In(001) on a WSi2(001) substrate
functional: r2SCAN+rVV10
work of separation: 1.83 J/m²
shortest distance across: 2.91 Å
contact potential: -0.642 eV

Fm-3m Ag(111) on Cmcm BaPdS2(010), fit 3
functional: r2SCAN+rVV10 with HSE06 band edges
remark: this method failed a lab check: a barrier's change between two metals on one substrate
electron barrier: 0.139 eV
hole barrier: 1.06 eV

GaAs(110) on a ZnF2(100) substrate
functional: r2SCAN+rVV10
work of separation: 0.785 J/m²
shortest distance across: 1.90 Å
interface dipole: -1.00 eV

Pm-3m NbIr3(110) on Pnma Ca3SiO(100)
functional: r2SCAN+rVV10 with HSE06 band edges
remark: this method failed a lab check: a barrier's change between two metals on one substrate
electron barrier: 0.324 eV
hole barrier: 0.230 eV

monoclinic MoO2(10-1) on a ZnTe(110) substrate
functional: r2SCAN+rVV10
shortest distance across: 1.93 Å
interface dipole: -0.143 eV

rhombohedral GeTe(11-20) on a RbCl(100) substrate, lattice match 2
functional: r2SCAN+rVV10
work of separation: 0.196 J/m²
shortest distance across: 3.52 Å
interface dipole: 0.0673 eV

a-SiO2/a-HfO2 interface with Gd–Sc oxide interlayer (cation ratio 75:25)
functional: r2SCAN meta-GGA
remark: a learned potential made the glass
threshold shift: -0.380 V
added thickness: 2.55 Å
energy per cation from its crystalline oxide: -0.104 eV

LuRh2(110) on a La2Hf2O7(110) substrate
functional: r2SCAN+rVV10
remark: this method failed a lab check: work of separation
work of separation: 1.43 J/m²

ZnIn2Se4(100) on InP(100)
functional: r2SCAN+rVV10 with HSE06 band edges
valence offset (film less substrate): -0.281 eV
conduction offset (film less substrate): 0.153 eV

trigonal La2O3(0001) on a hexagonal BN(0001) substrate
functional: r2SCAN+rVV10
work of separation: 0.376 J/m²
shortest distance across: 3.03 Å
interface dipole: 0.388 eV

Ta3N5(110) on an InN(10-10) substrate
functional: r2SCAN+rVV10
work of separation: 2.45 J/m²
shortest distance across: 2.05 Å
interface dipole: 0.801 eV

BaZrN2(001) on an InP(100) substrate
functional: r2SCAN+rVV10
shortest distance across: 1.72 Å